Calculations on SrCoSiO5 (space group P-1) with r2SCAN+U yield a total magnetic moment per atom of 0.12 μ_B/atom.
With a study of an altermagnet's splitting in HSE06 (with r2SCAN+U's k-mesh correction), we obtain for monoclinic Fe2GeO4F (space group C2/c) (remark: from a coarse k-mesh) a HSE06 mean altermagnetic band splitting of 0.213 eV.
Calculations on MnFe (space group P4/mmm) (double counting: fixed, kelvin: 600) with PBEsol+DMFT at 600 K with a fixed double counting yield a magnetic-ion character at the poorer band edge in DMFT, set to 0 if gapless or if a wide band determines the gap of 0.0 %.
With the RPA on formation and cohesion (on PBEsol's orbitals), we obtain for RbLi2Bi (space group Pmmn) a RPA cohesive energy of 2.14 eV per atom and a RPA-calculated E_form of -0.59 eV per atom.
With r2SCAN, we obtain for orthorhombic YLiSeS (space group P2_12_12_1) a total magnetic moment per atom of 0.00 μ_B/atom.
With r2SCAN+rVV10, we obtain for rhombohedral NaBe2BO3Cl2 (space group R32) a ΔEf of -2.55 eV per atom.
With r2SCAN+D4, we obtain for monoclinic Ac2BiLiI6 (space group Cm) an average volume per atom of 41.0 Å3/atom.
With r2SCAN, we obtain for Mn4Pd5Sn4 (space group P-43m) a largest local moment of 4.13 μB, a saturation magnetization of 0.79 T, an unsigned degree of spin polarisation at EF of 19 % and a magnetic energy difference ΔE = E_other − EFM (lowest-energy other order) of 5 meV per magnetic atom.
Calculations on monoclinic VSc2NaSe4 (space group P2/m) with r2SCAN+rVV10 yield an average volume per atom of 20.6 Å3/atom.
With PBE, we obtain for orthorhombic PtK2P2 (space group Cmcm) an average volume per atom of 25.5 Å3/atom.
With r2SCAN+rVV10, we obtain for tetragonal CaSb2O4 (space group I4/mmm) an average volume per atom of 15.2 Å3/atom.
With r2SCAN+rVV10, we obtain for tetragonal LuNaTe2 (space group I4_1/amd) a ΔEf of -1.43 eV per atom.